α-cristobalite SiO2(101) slab bearing 4.9 single silanols (≡Si-OH) per square nanometer of surface, band of the umbrella of CH3 bonded to O (2 modes per cell) at the reacting site after the step O-Hf(OMe)3* + H2S → O-Hf(OMe)2(SH)* + MeOH (earlier: Hf(OMe)4 monomer binds at O-H and loses OMe as MeOH), lateral cell size 1.6 nm²; rev-vdW-DF2 (remark: such values missed their lab check in r2SCAN+rVV10; the product may have lower forms); harmonic band position averaged over modes with intensities as weights 1428 cm-1
transfer of SiH from adsorbed cyclo[CH(SiH)CHCHCHCH] to the Si-terminated HfSi(210) surface (axes b < c < a) to leave adsorbed cyclopentadienyl; rev-vdW-DF2; dTS(Si-C), breaking bond 3.08 Å; abs(ν_imag) at the TS, rigid slab 13 cm-1; net adsorbate charge at the transition state from Bader analysis -0.83 e; ZPVE correction to the forward barrier height -0.04 eV
clean (110)-oriented InP surface, C atom (bonded to H, O and 2 C) of intact adsorbed iPrOH, 0.68 nm⁻² coverage; r2SCAN ΔSCF on r2SCAN+rVV10 geometries (remark: not checked against measurements); shift in C 1s binding energy relative to the C with H, O and 2 C neighbours in gaseous iPrOH -0.42 eV; initial-state part of the C 1s shift (relative to C bonded to H, O and 2 C in gaseous iPrOH) 1.17 eV; final-state (screening) part of the C 1s shift (relative to C bonded to H, O and 2 C in gaseous iPrOH) -1.59 eV
monoclinic HfO2 [P21/c], S on O's site next to a vacancy of O, on the O site with 3 Hf neighbours at a mean 2.08 Å and the O site with 3 Hf neighbours at a mean 2.08 Å, net spin 1 μB at charge -1 and 0 μB at charge -2; HSE06 hybrid DFT (remark: it has rearranged away from the named sites; one charge is never the lowest (negative U)); (2-/-) CTL above the VBM 5.37 eV; (2-/-) CTL below the CBM 0.35 eV
baddeleyite (zirconia), complex formed by a carbon atom occupying an oxygen lattice site and an yttrium atom occupying a zirconium lattice site, charge +2, spin 1/2, on the O site with 3 Zr at a mean 2.09 Å, about C1 symmetry, nucleus: O with 1 C at 1.37 Å, 1 Zr at 2.15 Å and 1 Y at 2.30 Å, 1.37 Å from the atom with the most spin; DD-PBE0 on HSE06 geometries; isotropic hyperfine parameter a for ¹⁷O -12.0 MHz; anisotropic part b of the ¹⁷O hyperfine interaction (A∥ = a_iso + 2b) -21.0 MHz; e²qQ/h for ¹⁷O -7.48 MHz; N↑ − N↓ in the atom's Voronoi cell 0.121 electrons
ZrSi2 (zirconium disilicide) [#63], diffusion of interstitial phosphorus, stable configuration: substitutional P on the Si sublattice plus the ejected Si atom; RPBE on rescaled r2SCAN geometries (remark: not checked against measurements; a lower path may have been missed); classical energy barrier to three-dimensional migration (no ZPE) 2.44 eV; migration energy Em for three-dimensional diffusion including r2SCAN ZPE 2.44 eV
amorphous SiCN:H dielectric whose H atomic fraction is 21% (represented by Si46N32C26H28), reaction Si-H + HBr → Si-Br + H2 of one molecule with one Si-H bond, at the bond with the most stable TS found; PBE0-D3(BJ) on r2SCAN+rVV10 geometries (remark: barely checked against measurements; the glass is a bond-switching model; this glass's gap and easiest reactions may be those of defects; probably about 0.2 eV too low, to judge by coupled cluster on molecules; the molecule may have easier ways to react); activation energy Ea from the lowest-energy pre-reaction state at the bond 0.72 eV
silicon (001) (clean, 2x1 reconstruction), band of the antisymmetric deformation of GeH3 bonded to Ge (2 modes per cell) at the reacting site after the step GeH4(g) → GeH3* + H* (at neighbouring atoms of two dimers in one row (bare Ge and bare Ge)), lateral cell size 2.4 nm²; rev-vdW-DF2 (remark: not checked against measurements; the product may have lower forms); IR band intensity per simulation cell (electric field along the surface normal) 0.9 km/mol
reaction Ir(MeCp)(chd)* → Ir(chd)* + (MeCp)* on Ir(111) precovered with 5.6 NH per nm², 1.61 nm² cell, chd: 1,3-cyclohexadiene; RPBE//rev-vdW-DF2 (remark: the layer has a lower arrangement that the search missed; the search may have missed a lower arrangement of the layer; the clean surface's value is doubtful; DFT didn't follow the whole path; it binds differently on the clean surface); change in apparent activation energy relative to the clean surface, both measured from the gas phase 1.01 eV
ligand-exchange pathway from Ti(CH3)2Br2 + Al(CH3)3 to Ti(CH3)3Br + Al(CH3)2Br in the gas phase; ωB97M-V//ωB97X-D3(BJ) (remark: not checked against measurements); molar reaction enthalpy ΔrH at T = 298 K 15.3 kJ mol⁻¹; molar Gibbs energy change on reaction at 100 °C and a pressure of 1 bar 9.0 kJ mol⁻¹; molar Gibbs energy change on reaction at 200 °C and a pressure of 1 bar 7.4 kJ mol⁻¹; molar Gibbs energy change on reaction at 300 °C and a pressure of 1 bar 5.8 kJ mol⁻¹; molar Gibbs energy change on reaction at 400 °C and a pressure of 1 bar 4.2 kJ mol⁻¹
first transition state (TS1) along the pathway by which H3PO4 breaks the Si–O bond of Si(OH)3-OSiH3 (a cluster representing SiO2) in water, 4 further explicit waters, etchant at 1 mol/L, associative path; at this point: Si-O forms and H transfer; B3LYP-D4/C-PCM; r(Si–O_leaving) 1.668 Å; abs(ν_imag) 120 cm-1; forming Si–O bond distance 2.285 Å; bond angle between the attacking and departing groups 179 degrees
Al2O3-covered Al0.25Ga0.75N(0001), O atom (bonded to 3 Al at 1.74 to 1.84 Å; 3.3 Å from the defect's centre; 1.4 Å into the amorphous Al2O3 from the interface at the N face (000-1) of Al0.25Ga0.75N) at an N dangling bond (backed by two Ga and one Al) with O in place of the N (charge 0; 1.2 Å into the Al0.25Ga0.75N from the interface at the N face (000-1) of Al0.25Ga0.75N) in a stack; r2SCAN ΔSCF on HSE06 geometries (remark: atoms' shifts narrowly missed their lab check; one small model of the interface; the glass has partly ordered); core-level shift (CLS) of O 1s from its mean binding energy inside the pristine (defect-free) amorphous Al2O3 0.16 eV